Computed values

Calculations on MgHgSe2 (P-4m2) with r2SCAN+rVV10 yield an averaged Mg self-IFC of 96 N/m, an averaged Hg self-IFC of 70 N/m and an averaged Se self-IFC of 112 N/m.
Calculations on fcc iridium with r²SCAN yield an averaged Ir self-IFC of 248 N/m.
With r²SCAN, we obtain for stannite copper manganese tin sulfide (I$\bar{4}$2m) an averaged Cu self-IFC of 58 N/m, an averaged Mn self-IFC of 105 N/m, an averaged Sn self-IFC of 204 N/m and an averaged S self-IFC of 139 N/m.
With r2SCAN+rVV10, we obtain for InGeSe$_{3}$ (P$\bar{3}$1m) an averaged In self-IFC of 93 N/m, an averaged Ge self-IFC of 232 N/m and an averaged Se self-IFC of 112 N/m.
With r²SCAN, we obtain for MnZn$_{3}$Se$_{4}$ (P$\bar{4}$3m) an averaged Zn self-IFC of 87 N/m, an averaged Mn self-IFC of 118 N/m and an averaged Se self-IFC of 116 N/m.
With r²SCAN, we obtain for CaSc$_{2}$O$_{4}$ (calcium scandate) (Cmcm) an averaged Ca self-IFC of 146 N/m, an averaged Sc self-IFC of 261 N/m and an averaged O self-IFC of 173 N/m.
With r²SCAN, we obtain for Ti$_{3}$PbO$_{7}$ (P2$_{1}$/m) an averaged Pb self-IFC of 99 N/m, an averaged Ti self-IFC of 341 N/m and an averaged O self-IFC of 197 N/m.
Calculations on RuS$_{2}$ (ruthenium disulfide) (Pnnm) with r²SCAN yield an averaged Ru self-IFC of 317 N/m and an averaged S self-IFC of 230 N/m.
With r²SCAN, we obtain for B (boron) (Pnnm) an averaged B self-IFC of 341 N/m.
Calculations on ZnLaSbS (R$\bar{3}$m) with r2SCAN+rVV10 yield an averaged La self-IFC of 119 N/m, an averaged Zn self-IFC of 53 N/m, an averaged Sb self-IFC of 93 N/m and an averaged S self-IFC of 110 N/m.
Calculations on Ga$_{4}$SiO$_{8}$ (C2/m) with r²SCAN yield an averaged Ga self-IFC of 349 N/m, an averaged Si self-IFC of 415 N/m and an averaged O self-IFC of 290 N/m.
With r²SCAN, we obtain for ScAuSrS$_{3}$ (P2$_{1}$/m) an averaged Sr self-IFC of 71 N/m, an averaged Au self-IFC of 160 N/m, an averaged Sc self-IFC of 117 N/m and an averaged S self-IFC of 105 N/m.
Calculations on CoTeO$_{3}$ (cobalt tellurite) (Pnma) with r2SCAN+U yield an averaged Co self-IFC of 138 N/m, an averaged Te self-IFC of 425 N/m and an averaged O self-IFC of 183 N/m.
With r²SCAN, we obtain for CdBiS$_{2}$Br (C2/m) an averaged Bi self-IFC of 105 N/m, an averaged Cd self-IFC of 68 N/m, an averaged S self-IFC of 102 N/m and an averaged Br self-IFC of 46 N/m.
Calculations on sodium sulfate-V with r²SCAN yield an averaged Na self-IFC of 52 N/m, an averaged S self-IFC of 1251 N/m and an averaged O self-IFC of 356 N/m.
Calculations on L12 InAg$_{3}$ with r²SCAN yield an averaged Ag self-IFC of 61 N/m and an averaged In self-IFC of 75 N/m.
Calculations on C$_{8}$H$_{6}$O$_{2}$N$_{2}$S$_{4}$ (P$\bar{1}$) with r2SCAN+rVV10 yield an averaged C self-IFC of 727 N/m, an averaged H self-IFC of 230 N/m, an averaged O self-IFC of 457 N/m, an averaged N self-IFC of 730 N/m and an averaged S self-IFC of 266 N/m.
With r²SCAN, we obtain for half-Heusler RhScTe an averaged Sc self-IFC of 129 N/m, an averaged Rh self-IFC of 131 N/m and an averaged Te self-IFC of 161 N/m.
With r²SCAN, we obtain for Sc$_{3}$AuO$_{6}$ (P$\bar{1}$) an averaged Au self-IFC of 496 N/m, an averaged Sc self-IFC of 223 N/m and an averaged O self-IFC of 208 N/m.
With r²SCAN, we obtain for In$_{2}$CuCa (Cmcm) an averaged Ca self-IFC of 60 N/m, an averaged Cu self-IFC of 67 N/m and an averaged In self-IFC of 80 N/m.
Calculations on Pd$_{3}$FeBi$_{2}$O$_{8}$ (P$\bar{1}$) with r2SCAN+U yield an averaged Bi self-IFC of 146 N/m, an averaged Fe self-IFC of 213 N/m, an averaged Pd self-IFC of 383 N/m and an averaged O self-IFC of 192 N/m.
With r2SCAN+rVV10, we obtain for BaMg2Sb2 (P-3m1) an averaged Ba self-IFC of 60 N/m, an averaged Mg self-IFC of 65 N/m and an averaged Sb self-IFC of 92 N/m.
Calculations on AuKS (Cmcm) with r2SCAN+rVV10 yield an averaged K self-IFC of 31 N/m, an averaged Au self-IFC of 128 N/m and an averaged S self-IFC of 135 N/m.
Calculations on Zr$_{2}$Na$_{4}$Si$_{3}$O$_{12}$ (R$\bar{3}$c) with r²SCAN yield an averaged Na self-IFC of 38 N/m, an averaged Zr self-IFC of 407 N/m, an averaged Si self-IFC of 740 N/m and an averaged O self-IFC of 287 N/m.
With r²SCAN, we obtain for Ni$_{16}$Mg$_{6}$As$_{7}$ (Fm$\bar{3}$m) an averaged Mg self-IFC of 73 N/m, an averaged Ni self-IFC of 113 N/m and an averaged As self-IFC of 170 N/m.
Calculations on AgIrCl2F4 (C2/m) with r²SCAN yield an averaged Ag self-IFC of 57 N/m, an averaged Ir self-IFC of 701 N/m, an averaged Cl self-IFC of 111 N/m and an averaged F self-IFC of 143 N/m.
Calculations on Lu5Ru2O12 (C2/m) with r²SCAN yield an averaged Lu self-IFC of 229 N/m, an averaged Ru self-IFC of 604 N/m and an averaged O self-IFC of 204 N/m.
With r²SCAN, we obtain for sodalite-type Al$_{6}$Sr$_{4}$O$_{12}$Se an averaged Sr self-IFC of 102 N/m, an averaged Al self-IFC of 490 N/m, an averaged O self-IFC of 285 N/m and an averaged Se self-IFC of 57 N/m.
Calculations on Li2C2N8·2H2O (P-1) with r2SCAN+rVV10 yield an averaged Li self-IFC of 79 N/m, an averaged C self-IFC of 846 N/m, an averaged O self-IFC of 519 N/m, an averaged N self-IFC of 610 N/m and an averaged H self-IFC of 238 N/m.
Calculations on Hg$_{3}$Yb (P6$_{3}$/mmc) with r²SCAN yield an averaged Yb self-IFC of 53 N/m and an averaged Hg self-IFC of 41 N/m.
With r²SCAN, we obtain for Cu$_{2}$YO$_{4}$ (I4$_{1}$/a) an averaged Y self-IFC of 200 N/m, an averaged Cu self-IFC of 318 N/m and an averaged O self-IFC of 202 N/m.
Calculations on beta-CeKF$_{4}$ with r2SCAN+U yield an averaged K self-IFC of 52 N/m, an averaged Ce self-IFC of 228 N/m and an averaged F self-IFC of 78 N/m.